DFT results

Calculations on Hf2PtSe4S2 [Cm] with r2SCAN+D3(BJ) yield a formation enthalpy of -1.2 eV atom⁻¹.
Calculations on Mg3Zn3S5Se [P1] with r2SCAN meta-GGA yield a formation enthalpy of -1.3 eV atom⁻¹.
Calculations on HgZn2S2Se [R3m] with r2SCAN meta-GGA yield a formation enthalpy of -0.7 eV atom⁻¹.
Calculations on V4CrMn [P4/mmm] with DFT (PBEsol) yield a formation enthalpy of -0.2 eV atom⁻¹.
Calculations on NbMo2Se6 [Cm] with rVV10 yield a formation enthalpy of -0.7 eV atom⁻¹.
With HSE06 hybrid DFT, we obtain for CuAlSeTe [Cc] (remark: doubtful: it includes the strain energy of another functional's geometry) a formation enthalpy of -0.6 eV atom⁻¹.
Calculations on ordered Mg0.5Zn0.5S [P3m1] with mBEEF (remark: doubtful: it includes the strain energy of another functional's geometry) yield a formation enthalpy of -1.3 eV atom⁻¹.
Calculations on ordered CaMg0.25Zn0.75 [I4/mmm] with MACE-MPA-0 (machine-learned potential) yield a formation enthalpy of -0.2 eV atom⁻¹.
With DFT (PBEsol), we obtain for Pd8AgGa2 [C2/m] a formation enthalpy of -0.4 eV atom⁻¹.
With DFT-LDA, we obtain for a 2D sheet of VPt2S4Te2 [C2/m] (1L) (remark: doubtful: it includes the strain energy of another functional's geometry) a formation enthalpy of -0.4 eV atom⁻¹.
Calculations on Co3NiO8 [R-3m] with r2SCAN-L (remark: doubtful: it includes the strain energy of another functional's geometry) yield a formation enthalpy of -1.0 eV atom⁻¹.
With HSE06 hybrid DFT, we obtain for Sc5FeZn4 [P4/mmm] (remark: doubtful: it includes the strain energy of another functional's geometry) a formation enthalpy of -0.2 eV atom⁻¹.
With DFT (PBEsol), we obtain for Ca2Pd4AgSb3 [P-4m2] a formation enthalpy of -0.7 eV atom⁻¹.
Calculations on BaAs2P [C2/m] with r2SCAN meta-GGA yield a formation enthalpy of -0.8 eV atom⁻¹.
With DFT (PBEsol), we obtain for Ti2PtSi2 [P4/mbm] a formation enthalpy of -1.0 eV atom⁻¹.
With PET-OMat-S (machine-learned potential), we obtain for V3W2Al [P4/mmm] a formation enthalpy of -0.1 eV atom⁻¹.
Calculations on WIrRh [P21/m] with HSE06 hybrid DFT (remark: doubtful: it includes the strain energy of another functional's geometry) yield a formation enthalpy of -0.3 eV atom⁻¹.
Calculations on CuAu3Li16 [I4/m] with DFT (PBEsol) yield a formation enthalpy of -0.2 eV atom⁻¹.
Calculations on Pt4ZnAl3 [I4/mmm] with r2SCAN meta-GGA yield a formation enthalpy of -0.9 eV atom⁻¹.
With vdW-DF3-opt2, we obtain for BaPbSr2Hf2S8 [Amm2] (remark: doubtful: it includes the strain energy of another functional's geometry) a formation enthalpy of -1.8 eV atom⁻¹.
With PET-MAD-S 1.6 (machine-learned potential), we obtain for Sc6Si2C [Fm-3m] a formation enthalpy of -0.6 eV atom⁻¹.
With HSE06 hybrid DFT, we obtain for Al2Cu [P21/m] (remark: doubtful: it includes the strain energy of another functional's geometry) a formation enthalpy of -0.1 eV atom⁻¹. As measured, Al2Cu (θ, I4/mcm) has a formation enthalpy of -40.2 kJ/mol.
With r2SCAN meta-GGA, we obtain for LaSc5Zn4 [P4/mmm] a formation enthalpy of -0.3 eV atom⁻¹.
With DFT-LDA, we obtain for SrIrIn4 [Pmma] a formation enthalpy of -0.4 eV atom⁻¹.
With HSE06 hybrid DFT, we obtain for Co5Pd [P-3m1] (remark: doubtful: it includes the strain energy of another functional's geometry) a formation enthalpy of -0.1 eV atom⁻¹.
With HSE06 hybrid DFT, we obtain for HfTiMoCo [F-43m] (remark: doubtful: it includes the strain energy of another functional's geometry) a formation enthalpy of -0.1 eV atom⁻¹.
Calculations on β-LiSn with PET-MAD-S 1.6 (machine-learned potential) yield a formation enthalpy of -0.3 eV atom⁻¹. Experiment gives LiSn (ζ) a formation enthalpy of -70.2 kJ/mol.
Calculations on LaAuSi [P-6m2] with MS1 (remark: doubtful: it includes the strain energy of another functional's geometry) yield a formation enthalpy of -0.9 eV atom⁻¹.
With SevenNet-l3i5 (machine-learned potential), we obtain for a sheet of TaMoSe4 [Cm] (1 layer) (remark: doubtful: it includes the strain energy of another functional's geometry) a formation enthalpy of -0.8 eV atom⁻¹.
Calculations on a 2D sheet of PbBi2Po4 [R-3m] (1L) with r2SCAN+rVV10+SOC (remark: doubtful: it includes the strain energy of another functional's geometry) yield a formation enthalpy of 0.0 eV atom⁻¹.
With DFT (PBEsol), we obtain for La2Y3ScTe6 [C2/m] a formation enthalpy of -1.4 eV atom⁻¹.
With DFT-LDA, we obtain for Sc3Ni4Ge2Si2 [Immm] (remark: doubtful: it includes the strain energy of another functional's geometry) a formation enthalpy of -0.9 eV atom⁻¹.